Calculated properties

fcc erbium trihydride by r2SCAN meta-GGA -> ω_p 1.60 eV, rms band velocity at the Fermi level 3.39 ×10⁵ m/s, ρ_0 × λ 78.4 ×10⁻¹⁶ Ω m²
orthorhombic intermetallic Nb3W2Mo3 [Immm, No. 71] by r2SCAN meta-GGA -> V/N 16.4 Å^3/atom
Ba2Sr3Zn7 [P-62m] by r2SCAN meta-GGA -> N_5d(E_F) of Ba in states/(eV·Ba atom) 1.20, N_4d(E_F) of Sr in states/(eV·Sr atom) 0.66, N_3d(E_F) of Zn in states/(eV·Zn atom) 0.005
orthorhombic cesium palladium telluride (Cs2Pd3Te4) [Fmmm, No. 69] by r2SCAN+rVV10 -> electron occupation of the 5p subshell per tellurium atom 4.5, occupied Te 5p band center relative to the valence band maximum -2.69 eV